Relaxed structures from a DFT study of interstitial N at the Lomer edge dislocation in Ge (Fd-3m)

They can include metastable forms and reference structures, such as a clean host or a free molecule. Learned potentials proposed many of the starting structures, and made any amorphous part.

The defect in the dipole's cell (Ge560N, charge -1), relaxed in r2SCAN:
561
Lattice="19.962 -20.1924 -2.0262 19.9653 20.1924 1.9898 0 0 16.0607" pbc="T T T"
Ge 20.049 -18.036 -0.018
Ge 18.168 -16.554 -0.017
Ge 22.153 -16.591 -0.021
Ge 20.489 -12.273 -0.019
Ge 24.502 -12.269 -0.024
Ge 16.583 -12.22 -0.016
Ge 12.658 -12.094 -0.013
Ge 10.646 -10.768 -0.01
Ge 14.66 -10.77 -0.014
Ge 18.556 -10.799 -0.017
Ge 22.498 -10.821 -0.023
Ge 26.57 -10.842 -0.026
Ge 8.653 -6.775 -0.008
Ge 12.645 -6.775 -0.012
Ge 16.521 -6.611 -0.014
Ge 20.397 -6.49 -0.02
Ge 24.436 -6.447 -0.025
Ge 28.586 -6.295 -0.032
Ge 32.698 -6.339 -0.009
Ge 10.648 -5.476 -0.01
Ge 6.79 -5.267 -0.008
Ge 14.509 -5.267 -0.012
Ge 18.355 -5.057 -0.018
Ge 22.337 -5.028 -0.024
Ge 34.851 -4.967 -0.033
Ge 26.407 -4.95 -0.034
Ge 30.682 -4.809 -0.039
Ge 9.4 -1.312 -0.01
Ge 11.891 -1.312 -0.01
Ge 5.642 -0.821 -0.004
Ge 15.644 -0.82 -0.015
Ge 1.614 -0.745 -0.001
Ge 19.667 -0.741 -0.017
Ge 23.693 -0.677 -0.019
Ge 37.503 -0.692 -0.034
Ge 33.405 -0.57 -0.041
Ge 27.664 -0.462 0.016
Ge 19.684 -19.445 1.989
Ge 22.335 -15.157 1.987
Ge 18.354 -15.136 1.99
Ge 20.392 -13.701 1.988
Ge 24.424 -13.736 1.984
Ge 16.511 -13.592 1.992
Ge 10.648 -9.431 1.997
Ge 14.663 -9.429 1.994
Ge 18.559 -9.403 1.991
Ge 22.501 -9.368 1.985
Ge 26.575 -9.337 1.982
Ge 30.614 -9.328 1.979
Ge 8.636 -8.106 2
Ge 12.659 -8.106 1.996
Ge 16.587 -7.983 1.993
Ge 20.487 -7.92 1.988
Ge 24.5 -7.916 1.982
Ge 28.586 -7.814 1.974
Ge 10.646 -4.175 1.998
Ge 6.874 -3.905 2
Ge 14.421 -3.906 1.996
Ge 18.169 -3.64 1.99
Ge 22.15 -3.596 1.985
Ge 26.263 -3.489 1.976
Ge 34.957 -3.497 1.972
Ge 30.606 -3.236 1.95
Ge 8.875 -2.599 1.998
Ge 12.418 -2.601 1.997
Ge 5.197 -2.219 2.003
Ge 16.095 -2.218 1.992
Ge 20.042 -2.151 1.989
Ge 24.061 -2.103 1.981
Ge 37.153 -2.112 1.971
Ge 32.98 -1.976 1.969
Ge 28.213 -1.944 1.958
Ge 8.276 1.973 2.002
Ge 13.011 1.973 1.995
Ge 4.108 2.114 2.006
Ge 17.177 2.117 1.992
Ge 21.194 2.164 1.99
Ge 36.062 2.216 1.972
Ge 25.106 2.269 2.016
Ge 28.831 2.601 1.966
Ge 32.369 2.574 1.96
Ge 10.643 3.243 1.998
Ge 6.304 3.498 2.001
Ge 14.98 3.499 1.995
Ge 19.091 3.606 1.992
Ge 23.05 3.675 2.004
Ge 26.829 3.909 1.985
Ge 34.37 3.888 1.973
Ge 30.608 4.167 1.977
Ge 8.622 7.833 1.999
Ge 12.673 7.831 1.998
Ge 16.756 7.92 1.995
Ge 20.763 7.928 1.99
Ge 24.668 7.982 1.984
Ge 28.599 8.1 1.981
Ge 10.649 9.341 1.998
Ge 14.69 9.343 1.997
Ge 18.755 9.374 1.993
Ge 22.697 9.402 1.986
Ge 26.596 9.424 1.984
Ge 24.745 13.582 1.984
Ge 16.85 13.733 1.997
Ge 20.874 13.699 1.991
Ge 22.911 15.134 1.986
Ge 18.938 15.157 1.99
Ge 20.047 -18.037 3.997
Ge 18.167 -16.554 3.997
Ge 22.152 -16.591 3.994
Ge 20.488 -12.273 3.996
Ge 24.501 -12.268 3.992
Ge 16.583 -12.221 4.001
Ge 12.66 -12.093 4.003
Ge 10.648 -10.767 4.005
Ge 14.662 -10.769 4.002
Ge 18.555 -10.799 3.999
Ge 22.497 -10.821 3.993
Ge 26.569 -10.842 3.989
Ge 8.65 -6.775 4.007
Ge 12.644 -6.775 4.003
Ge 16.519 -6.611 4.001
Ge 20.393 -6.493 3.996
Ge 24.426 -6.449 3.991
Ge 28.558 -6.298 3.984
Ge 32.659 -6.303 3.981
Ge 10.646 -5.476 4.005
Ge 6.786 -5.266 4.007
Ge 14.507 -5.268 4.003
Ge 18.353 -5.058 3.998
Ge 22.332 -5.031 3.994
Ge 34.82 -4.956 3.981
Ge 26.396 -4.949 3.986
Ge 30.604 -4.758 3.97
Ge 9.4 -1.311 4.006
Ge 11.892 -1.312 4.005
Ge 5.639 -0.822 4.011
Ge 15.65 -0.821 4
Ge 1.607 -0.746 4.013
Ge 19.681 -0.744 3.997
Ge 23.721 -0.689 3.993
Ge 37.493 -0.693 3.979
Ge 27.823 -0.552 3.983
Ge 33.385 -0.559 3.978
Ge 7.867 0.556 4.009
Ge 13.422 0.557 4.002
Ge 3.763 0.695 4.013
Ge 17.524 0.698 3.998
Ge 21.564 0.752 3.994
Ge 25.589 0.835 3.992
Ge 35.614 0.82 3.98
Ge 29.352 1.317 3.981
Ge 31.847 1.306 3.983
Ge 10.644 4.78 4.006
Ge 6.437 4.961 4.009
Ge 14.852 4.961 4.003
Ge 18.916 5.039 4
Ge 22.882 5.081 4.007
Ge 26.747 5.27 3.99
Ge 34.465 5.254 3.981
Ge 30.612 5.468 3.985
Ge 8.593 6.313 4.007
Ge 12.695 6.312 4.005
Ge 16.826 6.455 4.003
Ge 20.849 6.508 4.003
Ge 24.735 6.614 3.993
Ge 28.616 6.771 3.99
Ge 32.607 6.769 3.985
Ge 14.7 10.835 4.014
Ge 18.76 10.825 4.001
Ge 22.7 10.795 3.994
Ge 26.598 10.764 3.991
Ge 24.674 12.211 3.992
Ge 12.698 12.347 4.014
Ge 16.763 12.27 4.003
Ge 20.773 12.272 3.997
Ge 19.108 16.593 3.997
Ge 23.089 16.552 3.995
Ge 21.212 18.038 3.995
Ge 19.684 -19.445 6.004
Ge 22.334 -15.157 6.002
Ge 18.354 -15.136 6.005
Ge 20.391 -13.701 6.003
Ge 24.424 -13.736 5.999
Ge 16.511 -13.592 6.01
Ge 10.647 -9.431 6.013
Ge 14.662 -9.429 6.01
Ge 18.558 -9.403 6.007
Ge 22.499 -9.368 6.001
Ge 26.571 -9.336 5.997
Ge 30.608 -9.327 5.994
Ge 8.635 -8.106 6.015
Ge 12.658 -8.106 6.011
Ge 16.586 -7.983 6.009
Ge 20.485 -7.921 6.004
Ge 24.498 -7.915 5.999
Ge 28.582 -7.815 5.996
Ge 10.646 -4.175 6.013
Ge 6.873 -3.905 6.015
Ge 14.421 -3.906 6.011
Ge 18.171 -3.64 6.005
Ge 22.153 -3.597 6.002
Ge 26.267 -3.49 5.998
Ge 34.949 -3.495 5.991
Ge 30.608 -3.241 5.994
Ge 8.874 -2.599 6.013
Ge 12.418 -2.601 6.012
Ge 5.195 -2.22 6.018
Ge 16.097 -2.219 6.007
Ge 20.046 -2.152 6.005
Ge 24.067 -2.106 6.002
Ge 37.148 -2.111 5.987
Ge 28.232 -1.959 5.998
Ge 32.976 -1.97 5.991
Ge 8.275 1.973 6.016
Ge 13.013 1.972 6.009
Ge 4.107 2.113 6.02
Ge 17.181 2.115 6.006
Ge 21.202 2.159 6.002
Ge 25.149 2.228 6.001
Ge 36.059 2.216 5.989
Ge 28.832 2.599 5.995
Ge 32.376 2.589 5.994
Ge 10.643 3.242 6.013
Ge 6.304 3.498 6.016
Ge 14.983 3.497 6.01
Ge 19.098 3.602 6.005
Ge 23.075 3.65 6.003
Ge 26.832 3.908 5.997
Ge 34.377 3.897 5.993
Ge 30.607 4.17 5.994
Ge 8.621 7.833 6.015
Ge 12.671 7.831 6.013
Ge 16.757 7.917 6.014
Ge 20.758 7.936 6.005
Ge 24.67 7.984 6
Ge 28.602 8.101 5.997
Ge 10.646 9.343 6.012
Ge 14.691 9.338 6.017
Ge 18.752 9.378 6.008
Ge 22.697 9.402 6.001
Ge 26.598 9.425 5.999
Ge 24.74 13.583 5.999
Ge 16.831 13.741 6.008
Ge 20.864 13.702 6.004
Ge 22.904 15.134 6.002
Ge 18.923 15.16 6.005
Ge 20.049 -18.037 8.012
Ge 18.168 -16.554 8.011
Ge 22.153 -16.591 8.009
Ge 20.488 -12.274 8.012
Ge 24.501 -12.269 8.006
Ge 16.583 -12.22 8.018
Ge 12.658 -12.094 8.019
Ge 10.646 -10.768 8.021
Ge 14.66 -10.77 8.017
Ge 18.555 -10.799 8.016
Ge 22.496 -10.821 8.009
Ge 26.568 -10.842 8.005
Ge 8.65 -6.775 8.022
Ge 12.644 -6.774 8.019
Ge 16.519 -6.611 8.016
Ge 20.393 -6.492 8.011
Ge 24.427 -6.449 8.008
Ge 28.558 -6.298 8.007
Ge 32.659 -6.303 8.006
Ge 10.646 -5.476 8.021
Ge 6.786 -5.266 8.022
Ge 14.507 -5.267 8.018
Ge 18.354 -5.058 8.014
Ge 22.332 -5.031 8.011
Ge 34.82 -4.956 8
Ge 26.396 -4.949 8.01
Ge 30.604 -4.758 8.018
Ge 9.4 -1.311 8.021
Ge 11.892 -1.312 8.02
Ge 5.639 -0.822 8.026
Ge 15.65 -0.821 8.014
Ge 1.607 -0.746 8.027
Ge 19.681 -0.744 8.013
Ge 23.72 -0.689 8.012
Ge 37.493 -0.693 7.995
Ge 27.823 -0.553 8.014
Ge 33.385 -0.559 8.003
Ge 7.866 0.556 8.024
Ge 13.422 0.556 8.017
Ge 3.763 0.695 8.027
Ge 17.524 0.697 8.013
Ge 21.564 0.752 8.011
Ge 25.59 0.835 8.009
Ge 35.614 0.82 7.997
Ge 29.352 1.317 8.009
Ge 31.847 1.306 8.006
Ge 10.644 4.779 8.02
Ge 6.436 4.961 8.024
Ge 14.852 4.96 8.017
Ge 18.919 5.034 8.012
Ge 22.882 5.081 7.997
Ge 26.748 5.269 8.005
Ge 34.466 5.254 8.004
Ge 30.612 5.468 8.004
Ge 8.593 6.313 8.022
Ge 12.694 6.311 8.019
Ge 16.831 6.448 8.016
Ge 20.85 6.506 8.005
Ge 24.736 6.612 8.005
Ge 28.616 6.77 8.004
Ge 32.607 6.768 8
Ge 18.754 10.828 8.015
Ge 22.697 10.797 8.008
Ge 26.596 10.765 8.006
Ge 14.684 10.852 8.018
Ge 24.672 12.212 8.006
Ge 16.754 12.277 8.016
Ge 20.768 12.275 8.011
Ge 12.671 12.376 8.019
Ge 19.103 16.594 8.013
Ge 23.086 16.552 8.01
Ge 21.209 18.038 8.01
Ge 19.689 -19.445 10.019
Ge 22.334 -15.157 10.017
Ge 18.352 -15.138 10.021
Ge 20.39 -13.702 10.019
Ge 24.424 -13.736 10.014
Ge 16.51 -13.593 10.026
Ge 10.647 -9.431 10.028
Ge 14.663 -9.429 10.024
Ge 18.559 -9.402 10.023
Ge 22.5 -9.368 10.016
Ge 26.574 -9.337 10.013
Ge 30.613 -9.328 10.01
Ge 8.635 -8.107 10.03
Ge 12.658 -8.106 10.026
Ge 16.586 -7.983 10.024
Ge 20.487 -7.92 10.02
Ge 24.5 -7.916 10.016
Ge 28.585 -7.815 10.017
Ge 10.646 -4.175 10.028
Ge 6.874 -3.905 10.03
Ge 14.421 -3.906 10.026
Ge 18.169 -3.64 10.021
Ge 22.15 -3.596 10.019
Ge 26.263 -3.488 10.02
Ge 34.957 -3.497 10.009
Ge 30.606 -3.236 10.039
Ge 8.874 -2.599 10.028
Ge 12.418 -2.601 10.027
Ge 5.197 -2.219 10.033
Ge 16.095 -2.218 10.023
Ge 20.042 -2.151 10.022
Ge 24.061 -2.103 10.023
Ge 37.153 -2.112 10.002
Ge 32.98 -1.976 10.012
Ge 28.214 -1.944 10.038
Ge 8.276 1.973 10.031
Ge 13.011 1.972 10.024
Ge 4.108 2.114 10.035
Ge 17.177 2.116 10.02
Ge 21.194 2.162 10.017
Ge 36.062 2.216 10.005
Ge 25.106 2.269 9.985
Ge 28.831 2.6 10.025
Ge 32.369 2.574 10.028
Ge 10.642 3.242 10.028
Ge 6.304 3.498 10.031
Ge 14.98 3.498 10.024
Ge 19.093 3.603 10.021
Ge 23.05 3.675 10.001
Ge 26.829 3.908 10.009
Ge 34.37 3.889 10.013
Ge 30.608 4.167 10.012
Ge 8.621 7.833 10.029
Ge 12.671 7.831 10.026
Ge 16.757 7.917 10.018
Ge 20.763 7.927 10.015
Ge 24.668 7.982 10.013
Ge 28.599 8.1 10.012
Ge 10.646 9.343 10.029
Ge 14.691 9.338 10.018
Ge 18.755 9.372 10.019
Ge 22.697 9.401 10.014
Ge 26.595 9.424 10.013
Ge 24.74 13.583 10.014
Ge 16.831 13.742 10.024
Ge 20.864 13.702 10.019
Ge 22.904 15.134 10.017
Ge 18.923 15.159 10.02
Ge 20.047 -18.037 12.027
Ge 18.164 -16.556 12.028
Ge 22.152 -16.592 12.024
Ge 20.489 -12.273 12.027
Ge 24.502 -12.269 12.022
Ge 16.583 -12.219 12.031
Ge 12.658 -12.093 12.033
Ge 10.645 -10.768 12.035
Ge 14.661 -10.769 12.032
Ge 18.556 -10.798 12.03
Ge 22.498 -10.821 12.024
Ge 26.569 -10.843 12.02
Ge 8.652 -6.776 12.037
Ge 12.645 -6.775 12.033
Ge 16.52 -6.611 12.031
Ge 20.397 -6.49 12.027
Ge 24.436 -6.447 12.023
Ge 28.585 -6.294 12.024
Ge 32.697 -6.338 11.995
Ge 10.648 -5.477 12.036
Ge 6.79 -5.267 12.038
Ge 14.508 -5.267 12.033
Ge 18.354 -5.057 12.029
Ge 22.336 -5.028 12.029
Ge 34.85 -4.968 12.013
Ge 26.406 -4.949 12.031
Ge 30.68 -4.808 12.028
Ge 9.4 -1.312 12.036
Ge 11.891 -1.312 12.035
Ge 5.642 -0.821 12.041
Ge 15.644 -0.82 12.03
Ge 1.613 -0.745 12.042
Ge 19.667 -0.741 12.027
Ge 23.693 -0.677 12.024
Ge 37.503 -0.692 12.008
Ge 33.405 -0.569 12.022
Ge 27.665 -0.464 11.982
Ge 7.868 0.556 12.039
Ge 13.419 0.557 12.032
Ge 3.767 0.695 12.042
Ge 17.516 0.699 12.028
Ge 21.547 0.754 12.026
Ge 35.617 0.817 12.008
Ge 25.515 0.899 11.982
Ge 29.328 1.287 12.024
Ge 31.826 1.267 12.028
Ge 10.644 4.779 12.035
Ge 6.436 4.961 12.039
Ge 14.851 4.961 12.031
Ge 18.915 5.039 12.027
Ge 22.885 5.074 12.021
Ge 26.742 5.266 12.02
Ge 34.463 5.252 12.019
Ge 30.608 5.468 12.019
Ge 8.593 6.313 12.037
Ge 12.695 6.312 12.034
Ge 16.825 6.455 12.029
Ge 20.851 6.503 12.025
Ge 24.733 6.612 12.021
Ge 28.611 6.768 12.02
Ge 32.604 6.767 12.017
Ge 14.7 10.835 12.022
Ge 18.762 10.822 12.026
Ge 22.7 10.794 12.022
Ge 26.597 10.763 12.021
Ge 24.674 12.211 12.021
Ge 12.697 12.348 12.024
Ge 16.764 12.268 12.027
Ge 20.773 12.272 12.024
Ge 19.108 16.593 12.028
Ge 23.089 16.552 12.025
Ge 21.212 18.038 12.025
Ge 19.689 -19.445 14.036
Ge 22.334 -15.157 14.032
Ge 18.353 -15.137 14.035
Ge 20.391 -13.702 14.033
Ge 24.424 -13.736 14.029
Ge 16.51 -13.593 14.037
Ge 10.648 -9.431 14.043
Ge 14.663 -9.429 14.04
Ge 18.56 -9.402 14.037
Ge 22.502 -9.367 14.031
Ge 26.577 -9.337 14.028
Ge 30.617 -9.329 14.025
Ge 8.635 -8.106 14.045
Ge 12.659 -8.106 14.041
Ge 16.587 -7.982 14.039
Ge 20.488 -7.92 14.034
Ge 24.503 -7.916 14.03
Ge 28.59 -7.82 14.026
Ge 10.648 -4.175 14.043
Ge 6.879 -3.906 14.045
Ge 14.419 -3.905 14.041
Ge 18.162 -3.639 14.035
Ge 22.135 -3.585 14.033
Ge 26.229 -3.474 14.029
Ge 35.073 -3.511 14.02
Ge 30.909 -3.277 14.025
Ge 8.878 -2.6 14.043
Ge 12.418 -2.601 14.043
Ge 5.207 -2.219 14.049
Ge 16.091 -2.218 14.038
Ge 20.03 -2.15 14.036
Ge 24.044 -2.098 14.033
Ge 37.216 -2.118 14.017
Ge 33.141 -2.019 14.02
N 29.798 -1.891 14.038
Ge 28.013 -1.755 14.031
Ge 8.276 1.973 14.047
Ge 13.01 1.973 14.04
Ge 17.175 2.117 14.036
Ge 21.191 2.164 14.033
Ge 36.058 2.212 14.019
Ge 25.114 2.251 14.031
Ge 28.823 2.595 14.026
Ge 32.358 2.572 14.025
Ge 10.642 3.244 14.043
Ge 6.304 3.498 14.047
Ge 14.98 3.499 14.04
Ge 19.09 3.606 14.036
Ge 23.057 3.664 14.033
Ge 26.823 3.904 14.027
Ge 34.364 3.883 14.023
Ge 30.599 4.164 14.025
Ge 8.622 7.833 14.045
Ge 12.673 7.831 14.041
Ge 16.756 7.92 14.038
Ge 20.763 7.927 14.033
Ge 24.667 7.981 14.029
Ge 28.598 8.099 14.027
Ge 10.648 9.341 14.044
Ge 14.69 9.343 14.039
Ge 18.755 9.374 14.036
Ge 22.697 9.401 14.03
Ge 26.595 9.424 14.029
Ge 24.745 13.581 14.028
Ge 16.851 13.732 14.033
Ge 20.874 13.699 14.033
Ge 22.911 15.134 14.032
Ge 18.938 15.157 14.035
Ge 4.108 2.114 14.05
Ge 13.419 0.558 16.048
Ge 17.516 0.699 16.044
Ge 21.546 0.755 16.041
Ge 35.617 0.817 16.029
Ge 29.328 1.288 16.027
Ge 31.826 1.266 16.022
Ge 14.852 4.961 16.048
Ge 18.915 5.039 16.044
Ge 22.885 5.074 16.043
Ge 26.743 5.266 16.035
Ge 34.463 5.252 16.027
Ge 30.608 5.468 16.031
Ge 12.695 6.312 16.05
Ge 16.826 6.455 16.047
Ge 20.851 6.504 16.043
Ge 24.733 6.612 16.037
Ge 28.611 6.768 16.035
Ge 32.604 6.767 16.03
Ge 14.696 10.844 16.048
Ge 18.762 10.823 16.045
Ge 22.7 10.795 16.038
Ge 26.597 10.764 16.036
Ge 24.674 12.211 16.037
Ge 16.764 12.272 16.046
Ge 20.773 12.273 16.041
Ge 12.692 12.36 16.05
Ge 19.153 16.589 16.043
Ge 23.106 16.551 16.04
Ge 21.237 18.037 16.04
Ge 7.868 0.556 16.055
Ge 3.767 0.695 16.059
Ge 25.514 0.899 16.08
Ge 10.644 4.78 16.051
Ge 6.437 4.961 16.054
Ge 8.593 6.313 16.052
